First-principles data

r2SCAN + T-matrix and Boltzmann transport gives Ba on the C site in 3C-SiC (No. 216) (1×10²⁰ cm⁻³ of defects in the +4 charge state, neglecting phonon-carrier scattering) (remark: this method missed its lab check on dopants that give free carriers) a lattice thermal conductivity at 300 K (with only the defect's mass change) of 185 W/(m K).